Relaxed structures from a DFT study of an O vacancy near the interface of amorphous Al2O3 on amorphous SiO2

They can include metastable forms and reference structures, such as a clean host or a free molecule. Learned potentials proposed many of the starting structures, and made any amorphous part.

A periodic cell (Al104O295Si70, charge +2), relaxed in HSE06:
469
Lattice="11 11 0 -11 11 0 0 0 24.3453" pbc="T T T"
Al 2.446 7.751 0.044
Al 2.346 19.33 0.095
Al 2.532 2.948 0.206
O 3.035 6.072 0.184
Si 7.101 7.37 0.238
O 4.026 8.643 0.239
Al -5.653 12.001 0.176
Al 5.341 11.954 0.209
Si -3.931 7.367 0.265
Al 2.526 13.911 0.255
O 2.836 17.295 0.252
Si -2.137 5.078 0.432
O -6.849 8.644 0.4
Si -2.075 16.105 0.442
O 1.109 1.976 0.515
O -8.65 10.224 0.638
O 1.145 12.883 0.606
Al -4.961 15.746 0.587
Al 5.973 15.772 0.632
O 4.063 13.102 0.652
O -6.92 13.194 0.656
Al -10.103 11.209 0.777
Al -0.455 13.744 0.938
Al -0.432 2.808 0.968
O 6.023 6.498 1.15
Al 1.177 11.175 1.134
O -3.376 4.294 1.195
O -4.976 6.5 1.205
Al -1.213 7.644 1.173
O -3.333 15.318 1.181
O -1.517 1.543 1.27
O -2.94 8.246 1.251
O 8.008 8.246 1.307
O -1.583 12.549 1.288
Al -1.198 18.734 1.288
Al -7.181 9.98 1.619
O 2.665 3.971 1.744
O -1.49 5.952 1.68
O 1.792 7.568 1.671
O -1.421 16.993 1.67
O 1.759 18.903 1.729
Al 4.277 9.592 1.778
O 5.194 11.092 1.806
O -5.882 11.16 1.765
O 2.558 10.04 1.887
O 2.64 14.736 1.862
Al 2.4 5.833 2.002
Al 2.356 17.236 1.992
O -5.553 15.146 2.128
O 5.43 15.08 2.144
Al 4.152 13.95 2.298
Al -6.893 14.062 2.287
O -0.017 3.623 2.494
O -0.529 8.414 2.522
O -10.374 10.812 2.52
O -0.068 14.531 2.466
Al 8.499 12.241 2.608
O 5.528 8.534 2.703
Al 1.165 8.995 2.671
O 0.421 10.754 2.657
Al -2.501 12.244 2.658
O -0.6 19.559 2.662
Al 5.362 6.691 2.849
Al -3.607 9.084 2.832
Al 7.317 9.089 2.837
O -3.531 10.825 2.795
O 7.503 10.807 2.829
Al -5.59 6.748 2.938
Al 1.227 20.128 2.898
Al -3.896 4.077 3.046
O -5.201 8.428 2.974
Al -3.858 15.085 3.015
Al -0.769 5.13 3.073
O -3.936 13.259 3.137
Al -0.68 16.119 3.054
O 1.203 16.498 3.113
O 3.68 6.339 3.179
O -7.945 9.798 3.193
O 7.081 13.236 3.152
O 3.674 17.392 3.209
Al -5.098 11.848 3.262
Al 5.894 11.843 3.347
Al 1.497 14.626 3.311
O 1.292 5.486 3.434
O -6.596 12.996 3.65
O 4.424 12.954 3.707
O -2.262 15.368 3.73
Al 1.23 3.643 3.825
O -2.258 4.288 3.812
Al 0.323 0.771 3.941
O -4.616 5.607 3.944
O -4.643 16.697 3.928
O -1.357 1.376 3.978
O 1.633 1.921 4.046
Al 0.284 11.802 4.031
O 1.654 12.901 3.972
O -2.608 8.462 4.114
O -1.424 12.333 4.064
O 8.162 8.362 4.16
O -0.956 6.326 4.303
Al -0.822 8.05 4.322
O -0.913 17.284 4.33
O 1.024 8.543 4.401
Al -0.886 18.999 4.372
O 2.781 14.988 4.498
O 0.936 19.493 4.53
O 2.836 3.983 4.596
Al -7.127 10.195 4.69
O -5.467 10.812 4.679
Al 2.833 5.763 4.75
O 5.64 10.821 4.774
Al 2.977 16.706 4.796
Al -7.764 13.234 5.051
Al 3.171 13.261 5.059
Al -1.565 2.503 5.324
O -0.034 3.508 5.273
Al -1.899 5.309 5.418
O -0.125 14.351 5.409
Al -1.901 16.206 5.379
O -10.732 10.822 5.461
Al -1.589 13.395 5.457
O 0.245 10.851 5.551
O -7.965 11.459 5.628
O 3.565 8.667 5.744
O -7.474 8.754 5.652
Al -4.78 16.986 5.737
O 4.31 5.923 5.832
Al -4.821 5.982 5.758
Al -3.134 8.255 5.823
Al 4.309 10.26 5.817
O 3.032 11.468 5.78
O 4.384 16.684 5.81
Al 7.839 8.229 5.933
Al 1.805 8.388 5.946
O -3.048 6.451 6.04
O -3.04 17.402 6.022
Al 1.836 19.28 5.988
O -4.938 7.764 6.147
O -2.618 14.668 6.102
O -2.425 3.759 6.223
O 1.939 6.659 6.236
O -1.119 8.392 6.186
O -3.038 10.053 6.163
O 8.003 10.055 6.221
Al -4.52 11.028 6.227
O 1.969 17.548 6.157
O -1.203 19.356 6.173
Al 6.655 11.147 6.291
Al 9.726 10.48 6.435
O 6.037 7.697 6.459
Al -1.321 10.437 6.501
O 6.757 12.804 6.476
Al -9.384 11.101 6.592
O 9.62 12.335 6.643
O -4.451 12.672 6.57
O -0.651 5.605 6.722
Al 1.558 11.142 6.693
O -7.395 13.872 6.749
O 3.56 13.92 6.732
O -0.722 16.499 6.738
O -1.501 12.257 6.779
O -4.985 15.556 6.84
Al -6.302 8.522 6.936
Al 0 4.038 6.98
Al 4.319 7.541 7.049
Al -0.01 14.954 7.031
O 6.115 15.625 6.997
Al -3.926 14.174 7.119
Al 4.298 4.53 7.209
O 5.419 10.294 7.169
Al 7.195 14.276 7.169
O -5.441 10.013 7.263
Al 4.347 15.546 7.269
O -9.342 9.482 7.372
O 1.642 9.494 7.4
O 1.284 1.465 7.64
O 1.637 4.27 7.552
Al -1.127 6.987 7.705
O 1.243 12.488 7.741
O 1.567 15.231 7.678
Al -1.182 17.916 7.655
Al 1.855 16.937 7.905
Al 1.829 5.972 8.003
Al 2.486 2.79 8.189
O 3.686 6.111 8.183
O -0.897 10.516 8.236
O 10.091 10.571 8.168
Al -0.463 1.38 8.287
Al 2.524 13.812 8.27
O 3.575 16.896 8.324
O -0.78 3.195 8.353
Al -0.512 12.353 8.37
O -0.877 14.156 8.383
O -2.254 8.178 8.513
O 3.948 8.721 8.468
O 0.457 17.97 8.476
O -2.262 19.163 8.477
O 0.44 6.951 8.624
O -7.027 8.784 8.557
O -2.271 5.753 8.733
O -2.313 16.753 8.747
Al 5.588 9.607 8.831
O -3.679 14.372 8.904
Al -8.6 9.388 9.04
Al -5.321 9.655 9.005
O 7.402 14.362 8.955
O 4.279 14.65 8.979
O -6.743 14.824 8.969
Al 2.388 9.329 9.072
Al 8.882 9.771 9.172
O 7.25 10.412 9.164
Al -1.978 4.113 9.314
Al -2.096 9.753 9.268
O -3.714 10.429 9.336
Al -2.043 15.099 9.321
Al -3.273 7.043 9.383
Al -3.293 18.062 9.39
O -4.8 7.95 9.577
O 6.176 7.963 9.598
O 5.018 11.122 9.662
O -5.975 11.179 9.707
Al -5.147 14.722 9.844
Al 5.859 14.694 9.832
O 1.961 2.733 9.874
O 1.94 5.433 9.871
O -8.606 10.888 9.949
O 2.384 10.834 9.979
O 1.957 13.724 9.958
O -0.158 1.108 10.131
Al 3.824 5.392 10.1
Al 3.742 16.353 10.114
O 1.77 16.457 10.115
O -0.19 12.082 10.199
Al 0.684 17.878 10.258
O 1.88 19.219 10.328
O 1.912 8.147 10.416
Al 6.64 11.631 10.43
O 5.632 16.334 10.372
O -5.322 16.37 10.384
Al 0.705 6.757 10.458
Al -4.362 11.691 10.514
O 9.485 9.94 10.778
Al 1.56 12.243 10.832
Al -9.429 12.278 10.797
O 8.27 12.253 10.789
O -1.183 4.236 10.857
O -1.545 9.946 10.88
O -2.744 12.306 10.889
O -1.306 15.202 10.887
Al 1.586 4.02 11.129
O -3.247 6.799 11.113
Al -7.006 10.863 11.094
Al 4.028 10.873 11.075
Si 9.638 11.488 11.129
O 5.907 13.428 11.071
O -5.106 13.482 11.107
O -3.216 17.849 11.122
O 3.991 17.887 11.104
O 4.02 6.859 11.182
Al -5.159 7.014 11.183
Al 5.887 7.055 11.243
O -0.731 7.386 11.159
Si -1.395 11.493 11.216
O -0.674 18.306 11.171
Al 1.558 14.972 11.277
O 3.322 4.17 11.643
Si 2.933 19 11.631
Si 3.005 8.031 11.682
O 3.348 15.184 11.671
O 3.819 9.343 11.796
O -7.318 9.351 11.843
O -5.231 10.979 11.933
O 5.834 10.959 11.894
O 0.951 2.558 12.14
O 1.004 5.499 12.088
Si -1.981 7.158 12.12
O -7.99 11.985 12.059
O 3.055 11.969 12.064
Si -1.936 18.14 12.135
O -3.393 3.977 12.158
O 0.94 13.403 12.2
Si -1.843 4.36 12.337
O -3.444 15.034 12.309
Si -1.859 15.344 12.399
O 10.2 11.759 12.622
Si -4.602 14.007 12.624
Si 6.441 13.974 12.559
O 0.929 16.024 12.551
O -5.029 7.831 12.723
O -0.874 11.708 12.723
O 6.041 7.794 12.822
O 2.025 18.414 12.809
O -1.757 5.815 12.989
O 2.18 7.605 12.99
O -1.753 16.814 13.03
O -2.47 8.293 13.146
O -2.391 19.318 13.134
Si 3.653 4.013 13.249
Si -0.194 2.12 13.265
Si -0.225 13.068 13.322
O -5.746 14.907 13.339
O 5.34 14.897 13.302
Si 3.734 15.052 13.267
O -1.207 3.338 13.383
O -1.249 14.28 13.417
Si 1.632 6.151 13.464
Si -4.945 11.271 13.5
Si 6.11 11.272 13.46
O -4.199 12.724 13.521
O 6.879 12.715 13.471
Si 1.658 17.006 13.574
Si -7.801 12.092 13.697
Si 3.244 12.122 13.697
Si -3.979 8.438 13.767
Si 7.122 8.455 13.81
O 2.894 5.248 13.964
O -7.918 13.679 13.977
O 3.145 13.71 13.975
O 3.087 16.321 14.033
O -4.151 10.038 14.111
O 6.908 10.056 14.104
O 4.668 11.518 14.139
O -6.391 11.498 14.175
O -8.908 11.204 14.437
O 2.145 11.246 14.472
O 0.547 6.348 14.609
O 0.193 1.818 14.79
O 0.7 17.382 14.796
O 0.154 12.766 14.85
O -4.085 7.676 15.183
O 7.115 7.761 15.266
Si 1.041 11.644 15.592
Si -9.966 11.68 15.572
Si -0.044 6.487 16.103
O 0.226 10.368 16.104
O 0.155 21.461 16.103
Si 0.022 17.522 16.242
O -1.213 5.4 16.365
O -0.626 7.971 16.378
O -1.184 16.462 16.484
O -0.544 19.019 16.484
Si -4.168 7.801 16.782
O -9.163 12.322 16.794
O 1.764 12.304 16.846
Si 6.892 7.837 16.856
O 1.161 6.212 17.126
O -3.906 9.384 17.148
O 5.394 7.316 17.18
Si -0.319 9.323 17.212
O -5.591 7.234 17.291
O 7.121 9.398 17.338
O 1.171 17.257 17.329
Si -0.253 20.402 17.258
O -3.192 6.704 17.452
O -2.869 12.169 17.631
O 8.176 12.156 17.591
O -3.224 17.69 17.578
O 1.747 3.72 17.726
Si -2.187 5.475 17.666
O 1.73 14.722 17.757
Si -2.16 16.498 17.788
O -2.841 3.978 17.862
O 3.218 8.366 17.925
O -7.763 8.283 17.951
O -1.589 9.939 17.983
Si -3.084 10.539 17.983
O -2.791 14.982 17.995
Si 1.914 2.185 18.139
O 9.484 9.952 18.074
Si 8.008 10.565 18.088
Si 1.859 5.251 18.2
O 3.409 5.72 18.211
Si 4.222 7.13 18.238
Si 1.902 13.188 18.162
Si -6.766 7.07 18.348
Si 1.875 16.222 18.321
O 3.435 16.652 18.346
O 0.717 8.984 18.399
O 0.853 20.216 18.404
Si 8.01 13.504 18.547
Si -2.906 13.483 18.65
O 3.37 12.912 18.786
O -1.304 5.991 18.926
O -7.657 12.954 18.867
Si -8.698 9.022 19.027
Si 2.191 8.974 19.008
O -1.274 17.038 19.04
O 0.782 1.663 19.193
O 6.542 13.253 19.215
O 0.847 12.685 19.305
O -8.067 10.441 19.392
O 2.586 10.466 19.401
O -3.908 10.611 19.378
O -4.28 13.237 19.502
O 1.1 5.342 19.642
O 7.371 10.758 19.576
O -1.936 2.48 19.803
O 4.748 7.225 19.787
O -1.746 13.4 19.799
O 1.112 16.249 19.76
O -6.289 7.234 19.908
Si 3.397 11.752 19.913
Si -7.582 11.824 20.03
O 4.893 11.3 20.143
Si 6.37 11.913 20.129
Si -0.366 5.765 20.216
O 2.339 8.014 20.319
Si -4.53 11.817 20.267
Si -0.341 16.724 20.322
O 2.315 19.08 20.357
O -6.098 11.679 20.568
Si 0.792 1.373 20.799
Si 0.96 12.41 20.908
Si 3.7 7.458 20.997
O -1.211 4.709 21.09
Si -7.367 7.49 21.098
O -1.231 15.652 21.127
Si -1.433 3.141 21.202
O -8.636 12.234 21.213
O 2.568 12.324 21.212
Si -1.354 14.077 21.229
O -0.034 0.075 21.252
O -0.165 6.954 21.267
O -0.08 17.84 21.428
O 0.294 11.066 21.493
O 0.038 2.568 21.576
O -3.842 11.674 21.698
O 6.589 12.299 21.657
O 0.127 13.564 21.668
O 3.503 6.134 21.907
O 4.322 8.61 21.951
O 3.346 17.17 21.98
O -6.747 8.608 22.09
O -1.115 19.998 22.179
O -2.497 2.867 22.393
O -0.934 9.073 22.42
O -2.474 13.768 22.352
Si 10.107 10.545 22.531
Si 0.002 7.774 22.633
Si -0.044 18.875 22.649
O 8.685 11.275 22.728
Si -0.477 10.553 22.826
Si 7.684 12.527 22.802
Si -3.06 12.364 22.914
O 1.562 8.05 22.978
O 1.472 19.313 22.98
O 2.621 3.912 23.152
Si 3.585 5.182 23.201
O -1.784 11.413 23.206
Si 4.979 9.121 23.286
O 2.464 15.022 23.327
Si -6.005 9.13 23.388
O 5.029 10.682 23.449
Si 3.396 16.328 23.351
O -4.584 8.345 23.547
O -5.979 10.703 23.456
O -5.892 15.752 23.525
O 6.393 8.346 23.554
O 4.916 15.851 23.666
O -3.061 6.156 23.922
O -3.004 17.18 23.917
O -0.139 21.614 23.936
O -0.571 7.149 24.018
O 0.492 10.406 24.124
O -4.104 12.641 24.124
O -0.6 18.387 24.091
O 6.848 12.699 24.178
O -1.006 4.101 24.286
O -0.987 15.089 24.276

A periodic cell (Al104O295Si70, charge +1, net moment 1 μB), relaxed in HSE06:
469
Lattice="11 11 0 -11 11 0 0 0 24.3453" pbc="T T T"
Al 2.373 19.33 0.082
Al 2.53 2.987 0.224
O 2.99 6.227 0.201
Al 2.351 8.094 0.224
Al -5.696 12 0.185
Al 2.547 13.819 0.233
O 2.866 17.267 0.247
Si 7.153 7.344 0.258
Si -3.922 7.351 0.26
Al 5.354 11.864 0.253
Si -2.1 5.093 0.446
O -6.824 8.632 0.397
O 4.158 8.624 0.427
Si -2.057 16.077 0.435
O 1.13 1.98 0.522
O 1.117 12.838 0.48
O -8.619 10.217 0.635
O 4.108 13.057 0.646
Al -4.96 15.725 0.577
Al 6.01 15.758 0.629
O -6.95 13.185 0.673
Al -10.069 11.213 0.769
Al 0.829 11.095 0.855
Al -0.426 13.72 0.896
Al -0.408 2.816 0.963
O 1.999 9.754 1.032
O -3.333 4.3 1.215
O -4.965 6.486 1.207
O 6.097 6.46 1.175
Al -1.206 7.696 1.187
O -1.526 12.471 1.225
O -3.315 15.288 1.163
O -1.486 1.544 1.257
O -2.959 8.235 1.259
O 8.09 8.218 1.306
Al -1.14 18.692 1.282
Al -7.16 9.95 1.631
O -1.429 5.982 1.672
O -1.388 16.958 1.662
O 1.801 18.901 1.718
O 2.684 3.992 1.76
O 1.679 7.475 1.778
O -5.878 11.144 1.766
O 2.656 14.645 1.847
O 5.191 11.026 1.863
Al 2.426 5.865 1.978
Al 2.382 17.233 1.978
Al 4.358 9.456 2.056
O -5.526 15.116 2.126
O 5.461 15.058 2.136
Al 4.19 13.909 2.274
Al -6.887 14.066 2.302
O -0.038 14.475 2.448
O 0.015 3.627 2.488
O -0.582 8.553 2.514
O -10.354 10.799 2.51
Al 1.172 9.039 2.586
O 0.581 10.834 2.616
Al -2.466 12.217 2.609
Al 8.53 12.229 2.592
O -0.547 19.52 2.656
O 5.737 8.432 2.811
Al -3.607 9.071 2.829
Al 7.442 9.056 2.847
O -3.512 10.81 2.769
O 7.558 10.785 2.818
Al 5.43 6.636 2.87
Al -5.57 6.734 2.935
Al 1.248 20.115 2.892
Al -3.856 4.068 3.044
O -5.208 8.422 2.978
Al -3.831 15.058 3.007
Al -0.647 16.073 3.04
Al -0.688 5.162 3.068
O -3.893 13.233 3.119
O 1.223 16.466 3.06
O 3.732 6.311 3.173
O -7.931 9.785 3.201
Al -5.069 11.837 3.249
O 7.121 13.223 3.161
O 3.692 17.386 3.206
Al 1.539 14.605 3.291
Al 5.929 11.824 3.351
O 1.323 5.46 3.472
O -6.561 12.981 3.65
O 4.466 12.952 3.713
O -2.225 15.329 3.716
Al 1.274 3.633 3.812
O -2.207 4.3 3.801
Al 0.353 0.763 3.929
O -4.59 5.599 3.946
O -1.321 1.373 3.964
O 1.668 1.906 4.036
Al 0.334 11.813 4.005
O -1.389 12.323 4.021
O 1.682 12.928 4.042
O -4.604 16.617 3.954
O -2.618 8.459 4.121
O 8.286 8.364 4.187
O -0.937 6.363 4.285
Al -0.808 8.093 4.297
O -0.863 17.245 4.321
O 1.013 8.578 4.371
Al -0.841 18.964 4.379
O 2.819 15 4.486
O 0.967 19.484 4.53
O 2.889 3.96 4.585
Al 2.862 5.748 4.725
Al -7.1 10.184 4.689
O -5.44 10.8 4.672
O 5.704 10.827 4.787
Al 3.016 16.705 4.798
Al -7.728 13.221 5.05
Al 3.21 13.266 5.058
Al -1.531 2.514 5.296
O 0.005 3.497 5.27
Al -1.874 5.32 5.39
Al -1.584 13.397 5.408
O -0.145 14.391 5.386
Al -1.858 16.178 5.369
O -10.706 10.816 5.455
O 0.266 10.865 5.532
O -7.936 11.448 5.63
O 3.592 8.645 5.744
O -7.451 8.744 5.656
Al -4.746 16.958 5.749
O 4.331 5.906 5.835
Al -4.789 5.981 5.76
Al -3.11 8.26 5.83
Al 4.338 10.237 5.762
O 3.077 11.467 5.782
O 4.415 16.696 5.819
Al 7.887 8.206 5.944
Al 1.826 8.387 5.894
O -3.018 6.451 6.044
O -3.003 17.381 6.008
Al 1.858 19.275 5.992
O -2.621 14.654 6.086
O -2.412 3.757 6.197
O 1.957 6.658 6.221
O -4.91 7.76 6.168
O -1.114 8.405 6.181
O 8.037 10.035 6.237
O -3.023 10.061 6.166
Al -4.507 11.024 6.226
O 1.992 17.541 6.154
O -1.149 19.313 6.2
Al 6.678 11.126 6.319
Al 9.751 10.493 6.423
O 6.071 7.667 6.47
Al -1.298 10.447 6.477
Al -9.36 11.099 6.589
O 9.645 12.342 6.624
O -4.457 12.665 6.581
O 6.77 12.777 6.556
O -0.635 5.604 6.708
Al 1.59 11.141 6.665
O -1.482 12.268 6.745
O 3.585 13.931 6.733
O -7.38 13.862 6.753
O -0.703 16.49 6.75
Al -6.282 8.513 6.941
O -4.969 15.55 6.874
Al 0.022 4.038 6.967
Al 4.337 7.528 7.035
Al 0.001 14.944 7.023
O 6.141 15.621 6.998
O 5.425 10.25 7.148
Al -3.912 14.162 7.12
Al 4.306 4.526 7.204
Al 7.226 14.274 7.17
O -5.43 10.011 7.264
Al 4.373 15.55 7.271
O -9.321 9.481 7.372
O 1.657 9.49 7.372
O 1.304 1.46 7.64
O 1.654 4.271 7.551
Al -1.156 17.921 7.641
Al -1.12 6.993 7.681
O 1.261 12.485 7.723
O 1.577 15.224 7.673
Al 1.867 16.93 7.897
Al 1.837 5.98 7.981
Al 2.503 2.791 8.193
O 3.692 6.1 8.184
O -0.892 10.527 8.218
O 10.103 10.576 8.157
Al -0.447 1.384 8.274
O -0.764 3.2 8.342
Al -0.497 12.351 8.344
Al 2.537 13.807 8.255
O 3.587 16.9 8.322
O -0.866 14.149 8.377
O -2.25 8.184 8.502
O 3.955 8.698 8.472
O 0.479 17.968 8.478
O -2.251 19.155 8.471
O 0.445 6.954 8.613
O -7.01 8.78 8.564
O -2.249 5.766 8.738
O -2.3 16.746 8.744
Al 5.588 9.587 8.812
O -3.666 14.357 8.909
Al 2.392 9.319 9.045
Al -8.585 9.382 9.04
Al -5.311 9.66 9.007
O 7.432 14.38 8.957
O 4.304 14.666 8.982
O -6.746 14.813 8.973
Al 8.884 9.769 9.144
O 7.251 10.403 9.136
Al -2.091 9.764 9.245
Al -1.952 4.124 9.308
O -3.706 10.444 9.33
Al -2.032 15.093 9.313
Al -3.256 7.052 9.391
Al -3.277 18.054 9.385
O -4.783 7.965 9.6
O 6.19 7.953 9.595
O 5.019 11.104 9.644
O -5.969 11.18 9.714
Al -5.143 14.716 9.836
Al 5.888 14.705 9.826
O 1.962 2.728 9.876
O 1.935 5.431 9.875
O 1.978 13.716 9.946
O 2.389 10.819 9.966
O -8.598 10.879 9.955
O -0.152 1.102 10.12
Al 3.821 5.388 10.092
Al 3.766 16.352 10.108
O 1.787 16.45 10.114
O -0.182 12.08 10.184
Al 0.699 17.871 10.257
O 1.897 19.213 10.33
O -5.341 5.344 10.375
Al 0.709 6.759 10.443
O 1.915 8.146 10.407
Al 6.641 11.621 10.399
O -5.323 16.36 10.383
Al -4.353 11.694 10.519
O 9.481 9.931 10.754
Al 1.571 12.234 10.812
O 8.271 12.245 10.752
Al -9.426 12.271 10.795
O -1.157 4.239 10.853
O -1.535 9.941 10.858
O -2.735 12.299 10.909
O -1.307 15.186 10.884
Al 1.579 4.015 11.131
O -3.228 6.814 11.123
Al -7 10.858 11.1
Al 4.031 10.855 11.057
Si 9.634 11.478 11.101
O 5.917 13.427 11.054
O -5.097 13.481 11.108
O -3.205 17.833 11.118
O 4.013 17.883 11.113
O 4.021 6.857 11.174
Al -5.137 7.019 11.205
Al 5.891 7.046 11.228
O -0.712 7.385 11.176
Si -1.38 11.485 11.205
O -0.66 18.295 11.175
Al 1.582 14.962 11.266
O 3.316 4.162 11.648
Si 2.948 18.993 11.631
Si 3.002 8.025 11.677
O 3.369 15.181 11.662
O -7.3 9.343 11.85
O 3.81 9.341 11.81
O -5.225 10.978 11.938
O 5.845 10.951 11.871
O 3.075 11.971 12.041
O 0.946 2.535 12.14
O -3.378 3.974 12.132
O 0.997 5.475 12.103
Si -1.965 7.162 12.134
O -7.99 11.974 12.066
Si -1.927 18.122 12.133
O 0.957 13.393 12.186
Si -1.83 4.36 12.329
O -3.441 15.031 12.327
Si -1.853 15.326 12.397
Si 6.456 13.97 12.539
O 0.948 16.007 12.543
O 10.176 11.745 12.601
Si -4.604 14.007 12.628
O -0.843 11.688 12.71
O -5.003 7.803 12.772
O 6.042 7.797 12.8
O 2.037 18.405 12.804
O -1.754 5.809 12.994
O 2.173 7.588 12.981
O -1.736 16.796 13.026
O -2.387 19.292 13.14
O -2.45 8.291 13.172
Si -0.211 2.098 13.251
Si 3.647 4.006 13.252
Si -0.204 13.052 13.31
O -5.751 14.903 13.339
O 5.361 14.892 13.293
Si 3.754 15.048 13.258
O -1.207 3.33 13.376
Si 6.128 11.268 13.433
O 6.9 12.71 13.445
O -1.237 14.257 13.406
Si 1.626 6.138 13.47
Si -4.946 11.271 13.506
O -4.207 12.726 13.531
Si 1.671 16.995 13.564
Si -7.808 12.083 13.705
Si 3.266 12.117 13.672
Si -3.955 8.441 13.805
Si 7.118 8.449 13.797
O 2.893 5.241 13.973
O -7.922 13.67 13.982
O 3.164 13.704 13.959
O 3.102 16.314 14.027
O -4.141 10.046 14.118
O 6.929 10.056 14.078
O 4.69 11.519 14.118
O -6.396 11.486 14.179
O -8.916 11.193 14.445
O 2.168 11.237 14.442
O 0.545 6.334 14.623
O 0.145 1.765 14.776
O 0.177 12.752 14.838
O 0.703 17.375 14.776
O -4.036 7.74 15.254
O 7.059 7.767 15.255
Si -10 11.645 15.566
Si 1.09 11.651 15.582
Si -0.039 6.502 16.12
O 0.297 10.379 16.133
O 0.157 21.409 16.113
Si -0.009 17.524 16.203
O -1.217 5.43 16.418
O -0.615 7.995 16.362
O -1.194 16.444 16.449
O -0.643 19.002 16.405
Si 6.863 7.851 16.849
O -9.24 12.321 16.789
O 1.85 12.351 16.794
Si -4.159 7.84 16.856
O 1.173 6.248 17.14
O 5.392 7.299 17.225
Si -0.286 9.329 17.217
Si -0.33 20.349 17.238
O -5.604 7.276 17.304
O -3.917 9.412 17.294
O 7.075 9.421 17.313
O 1.134 17.303 17.309
O -3.201 6.723 17.524
O -3.211 17.724 17.547
O 1.74 3.746 17.63
O -2.842 12.183 17.589
O 8.142 12.182 17.618
Si -2.174 5.507 17.736
O 1.711 14.769 17.683
Si -2.17 16.516 17.75
O -2.82 4.003 17.944
O 3.204 8.329 17.932
O -2.817 15.009 17.932
O -7.778 8.333 17.971
O -1.549 9.964 17.976
O 9.427 9.96 18.047
Si -3.028 10.581 18.047
Si 1.86 2.225 18.101
Si 7.95 10.584 18.086
Si 1.874 13.24 18.117
Si 1.864 5.249 18.187
O 3.416 5.703 18.244
Si 4.22 7.118 18.287
Si 1.841 16.255 18.287
O 3.398 16.697 18.325
Si -6.788 7.107 18.353
O 0.715 8.951 18.416
O 0.725 20.004 18.394
Si -2.994 13.516 18.573
Si 7.99 13.516 18.6
O -7.705 12.963 18.797
O 3.295 13.005 18.855
O -1.276 6.047 18.975
Si -8.812 8.982 19.018
Si 2.198 8.986 19.001
O -1.287 17.048 19.006
O 0.739 1.773 19.199
O 2.597 10.509 19.243
O 0.74 12.736 19.177
O -4.476 13.272 19.216
O 6.51 13.278 19.249
O -8.415 10.494 19.313
O -3.706 10.754 19.521
O 1.099 5.265 19.623
O 7.267 10.759 19.556
O 1.075 16.239 19.725
O 4.721 7.258 19.837
O -1.955 13.437 19.836
O -1.972 2.43 19.864
O -6.304 7.237 19.911
Si -7.68 11.783 19.906
Si 3.308 11.778 19.913
Si -4.666 11.927 20.122
O -6.174 11.392 20.188
O 4.809 11.395 20.225
Si 6.315 11.936 20.162
Si -0.334 5.727 20.252
Si -0.371 16.728 20.302
O 2.351 8.12 20.368
O 2.303 19.074 20.363
Si 0.795 1.411 20.794
Si 0.773 12.405 20.778
O -1.251 4.682 21.069
Si -7.378 7.481 21.108
Si 3.676 7.487 21.063
O -1.313 15.691 21.101
O -0.009 0.087 21.222
Si -1.453 3.12 21.247
O -0.103 11.134 21.213
O 2.35 12.207 21.172
O -8.614 12.269 21.163
Si -1.44 14.116 21.226
O -0.002 6.82 21.357
O -0.067 17.826 21.414
O 0.029 2.565 21.618
O -4.38 12.277 21.642
O 0.067 13.619 21.567
O 6.607 12.29 21.682
O 3.427 6.128 21.889
O 3.355 17.15 21.982
O -6.754 8.603 22.094
O 4.314 8.554 22.09
O -1.006 8.972 22.111
O -1.063 19.997 22.162
O -2.45 13.782 22.439
O -2.5 2.85 22.453
Si -0.888 10.519 22.504
Si 10.147 10.548 22.511
Si 0.022 7.821 22.615
Si -0.008 18.864 22.635
O 8.717 11.257 22.716
O -2.348 11.174 22.753
Si -3.311 12.463 22.817
Si 7.693 12.489 22.839
O 1.533 8.18 23.047
O 1.513 19.297 22.959
O 2.561 4.003 23.218
Si 3.509 5.296 23.266
O 2.526 14.972 23.331
Si -5.984 9.115 23.382
Si 5.006 9.078 23.412
O 5.07 10.647 23.443
O -5.932 10.688 23.448
Si 3.431 16.294 23.352
O -4.575 8.31 23.524
O 6.451 8.327 23.582
O -5.962 15.818 23.569
O 4.964 15.85 23.653
O -3.054 6.134 23.927
O -0.105 10.598 23.884
O -2.956 17.164 23.909
O -0.084 21.625 23.905
O -0.646 7.288 23.993
O -0.543 18.374 24.081
O 6.872 12.617 24.227
O -4.173 12.715 24.165
O -0.974 4.118 24.287
O -0.957 15.079 24.264
